[HSE06+rVV10 on r2SCAN+rVV10 geometries] one W atom on free-standing pristine monolayer 1H-MoSe2, where it lands, in a periodic sheet of 81 atoms: E_HOMO vs. vacuum level on the side with the atom = -4.85 eV, lowest unoccupied eigenvalue aligned to the electrostatic vacuum potential on the atom's side = -3.96 eV
[LDA on r2SCAN+rVV10 geometries] V_Al–O_N complex at the 180° (21-30) domain wall in wurtzite AlN, kinked IDB*, kink spacing 2½ cells, migrating by kink motion, charge state -2, defect at fractional coordinates (0.333, 0.667, 0) and (-0.333, 0.333, 0) of the nonpolar parent cell, one defect per 82 Å² of wall (remark: not checked against measurements; uncorrected for its images' field, which can attract the wall): overall DW propagation barrier across the defect site (easier direction) = 1.646 eV, highest overall energy barrier for domain-wall motion past the defect in the harder direction = 1.735 eV
[r2SCAN with semicore states] amorphous indium gallium zinc oxide with an atomic ratio of In:Ga:Zn = 3:1:2, O atom (bonded to 2 In and 2 Zn at 2.01 to 2.28 Å), sample 7, generated by quenching, no defect introduced (remark: such values missed their lab check; a learned potential made the glass): ¹⁷O QCC (C_Q) = -1.51 MHz
[harmonic transition-state theory on rev-vdW-DF2] elementary step Al(C2H5)2I* + * → Al(C2H5)I* + C2H5* on Al-terminated Al3Ta(110) (remark: this method missed its lab check on barriers; no saddle was found on the path): log10 of the rate constant of the forward reaction in s⁻¹ at 200 °C = 11.8, log10 of the rate constant of the forward reaction in s⁻¹ at 300 °C = 12.2, log10 of the rate constant of the forward reaction in s⁻¹ at 400 °C = 12.6, log10 of the reverse reaction rate per site in s⁻¹ at unit coverages and 300 °C = 13.1, log10 of the reactive sticking coefficient at 300 °C = 0.0
[B3LYP-D4/C-PCM] second transition state in the aqueous cleavage of the Si-Si bond of Si(AsH2)(SiH3)(OH)-SiH3 (a cluster model of silicon with arsenic) by F⁻, 3 further explicit waters, etchant at 1 mol/L, associative path; at this point: Si-Si breaks and H transfer: internuclear distance of the scissile Si–Si bond to the leaving group = 3.518 Å, magnitude of the imaginary vibrational frequency = 72 cm⁻¹
[r2SCAN+rVV10] Ag single atom on pristine GaSe monolayer, free-standing (remark: not checked against measurements): trans-sheet penetration energy barrier measured from the as-landed position = 1.20 eV
[transition-state theory on optB88-vdW//r2SCAN+rVV10] bare Ru(10-10), reaction aniline → C6H6N* + H* (by C-H scission), 0.92 nm² cell, gas at 10 Pa (remark: r2SCAN+rVV10 missed its lab check on sticking probabilities; its electronic state is in doubt; r2SCAN+rVV10's magnetism here may be an artefact): Arrhenius activation energy of the reaction from the adsorbed state at 250 °C = 0.26 eV, log10 k_fwd (k_fwd in s⁻¹, adsorbed reactant) at 250 °C = 10.6, base-10 logarithm of the reverse rate coefficient in s⁻¹ at 250 °C = 6.4, lg of the reactive collision probability at the surface at 250 °C = 0.0
[HSE06 hybrid DFT] tetragonal (P42/nmc) ZrO2 with Bi on 18.8% of the cation sites and compensating vacancies on 4.69% of the O sites, stress-free, one quasi-random Zr26Bi6O61 cell (remark: the same calculation in r2SCAN+rVV10 missed its lab check; the tetragonal cell is distorted, and is tetragonal only on average; the cell is held, and may deform if free): mean static dielectric constant at fixed strain = 45.9, lowest eigenvalue of the clamped static dielectric tensor = 39.9, middle eigenvalue of the static dielectric tensor at fixed strain = 47.7, largest principal static relative permittivity ε^S = 50.2
[r2SCAN meta-GGA] cubic diamond (carbon), interstitial Mn diffusion, path: the lowest for long-range travel, charge 0 (remark: a change of spin could lower the barrier): migration barrier = 1.69 eV
[B2GP-PLYP-D3(BJ)//ωB97X-D3(BJ)] gas-phase EI fragmentation pathway GeFI2 + e⁻ → GeI2 + F⁺ + 2e⁻ (remark: not checked against measurements): thermodynamic threshold (T = 0 K) = 20.79 eV
[PBEsol (partly with r2SCAN force constants) + T-matrix] diamond-cubic Ge (space group Fd-3m), H on Ge's site, charge -3, H relaxed off the site, like an interstitial beside a vacancy (remark: not checked against measurements; rough, as its electronic state depends on the k-points; the host's gap nearly or wholly closes in this functional; rough, as an atom is too loosely held to be harmonic; sensitive to a small gap between the defect's levels): resonant frequency of phonon–defect scattering = 1.1 THz
[r2SCAN+rVV10] Pt(111) with 0.9 O per nm² on its terrace, etch step *Pt + *O → PtO(g) (the Pt is an adatom, and takes O from the terrace), 1.07 nm² cell (remark: its electronic state is in doubt): Pt-O separation at the saddle point (bond formed in the reaction) = 2.24 Å, length of the shortest of 3 scissile Pt-O bonds in the transition-state geometry = 2.04 Å, length of the longest of 3 scissile Pt-O bonds in the transition-state geometry = 2.71 Å, lower bound for the TS imaginary mode (magnitude) = 153 cm⁻¹
[RPBE//r2SCAN+rVV10] β-ZrF4(100) with one added ZrF4 unit, reaction Zr* + F* + SiCl4(g) → ZrCl* + SiFCl3(g) at the added Zr atom (originally bonded to 6 F), 1.54 nm² cell (remark: not checked against measurements): reaction energy of the ligand uptake step = -0.10 eV
[PBE0-D3(BJ)//ωB97X-D3(BJ)] the gas-phase dissociative electron attachment e⁻ + Mo(NtBu)(NH2) → Mo(NtBu) + NH2⁻ (remark: not checked against measurements; a ground state's spin is unsure): thermodynamic threshold (T = 0 K) = 3.65 eV
[rev-vdW-DF2] CF2C(O)CC(CF)O* fragmentation step giving CF2C(O)CCO* + CF* on an Cu(111) slab: carbon–carbon distance in the transition structure (bond being broken) = 2.13 Å, abs(ν_imag) at the TS, rigid slab = 312 cm⁻¹, net Bader charge of the adsorbate at the transition state = -1.58 e, zero-point energy contribution to the forward activation barrier = -0.09 eV
[r2SCAN on HSE06 geometries] m-zirconia, Zr-site Sn, charge +1, spin 1/2, about C1 symmetry, nucleus: O with 1 Sn at 2.03 Å and 2 Zr at 2.06 to 2.17 Å, 2.75 Å from the atom with the most spin: ¹⁷O CQ = -2.73 MHz, Voronoi spin population of the atom = 0.034 electrons
[ωB97M-V//ωB97X-D3(BJ)] gaseous [AlBr3]2, name: aluminium tribromide dimer: Br-centred 4p character of the orbital holding the additional electron in the structurally rearranged anion = 50 %, Al-centred 3p character of the orbital holding the additional electron in the structurally rearranged anion = 23 %, Al-centred 3s character of the orbital holding the additional electron in the structurally rearranged anion = 16 %, excess-electron MO character beyond the occupied free-atom AO shells in the rearranged anion = 10 %, √⟨r²⟩ for the orbital holding the added electron in the rearranged anion = 2.4 Å
[RPBE on r2SCAN geometries] titanium disilicide (space group Fddd, #70), vacancy-mediated Ge diffusion, occupying the Si lattice site, associated with a missing Si atom, lattice constants in the order c > b > a (remark: not checked against measurements; activation energies built on it missed their lab check): migration barrier within the (001) plane = 0.58 eV, upper-bound activation energy for migration in three dimensions = 0.74 eV, energy of the highest solute–vacancy exchange transition state above the lowest-energy solute–vacancy pair = 0.45 eV
[ωB97M-V//ωB97X-D3(BJ)] gaseous SbCl2(OEt), name: dichloro(ethoxo)antimony (remark: not checked against measurements): VIE = 10.46 eV, EA_adiab = 1.49 eV, E(neutral) − E(anion) at the anion's equilibrium geometry = 3.30 eV
[B2GP-PLYP-D3(BJ)//ωB97X-D3(BJ)] gas-phase dissociative attachment (e + AlH3(OH2) → H2O + AlH3⁻) (remark: not checked against measurements): thermodynamic threshold (T = 0 K) = 0.46 eV
[r2SCAN+rVV10] a single Cu adatom on bare ZrN(100) (remark: this method missed its lab check on barriers; the program warned about an electronic state): ΔE_hop, easy direction = 0.032 eV
[r2SCAN ΔSCF on r2SCAN+rVV10 geometries] α-cristobalite SiO2(101) with 4.9 single silanols per nm², C atom (in C12H16HfN; bonded to 3 C and Hf; one of 2 alike) of the adsorbed product of the step O-Hf(MeCp)2(OMe)* + NH3 → O-Hf(MeCp)2(NH2)* + MeOH (earlier: Hf(MeCp)2Me(OMe) binds at O-H and loses Me as CH4), coverage 0.61 per nm² (remark: its lab check passed, but had no case like this; the product may have lower forms): C 1s BE (vs. E_vac of the adsorbate-free surface, one-point calibration to experiment) = 290.45 eV
[r2SCAN meta-GGA] tungsten carbide (space group P-6m2, #187), vacancy-mediated Cu diffusion, substitutional on the W site, paired with V_W: net Bader charge of the Cu atom in the transition state = 0.54 e, magnetic moment of Cu at the transition state = 0.0 μB, relaxation volume at the saddle point = -0.5 Å^3, d_min(Cu-C) at the TS = 2.25 Å, d_min(Cu-W) at the TS = 2.81 Å
[r2SCAN meta-GGA] bulk Ge (Fd-3m) containing Ga_Ge defects at a site fraction of 1.85% (8.1×10²⁰ cm⁻³), periodic neutral impurities, r2SCAN lattice of the undoped host: mean Δa/a0 (free cell) = 0.004 %, doping-induced linear strain coefficient β (ε = βN) = 0.05 Å^3